First-principles data

HSE06 run on tetragonal Ag4S4Te (I4/m) finished: computed bandgap = 0.00 eV
r2SCAN run on monoclinic ordered Cs1.5Rb0.5ZnGe (Pm) finished: shortest Zn–Ge bond length = 2.39 angstrom, shortest Rb–Zn bond length = 3.73 angstrom, shortest Cs–Zn bond length = 3.77 angstrom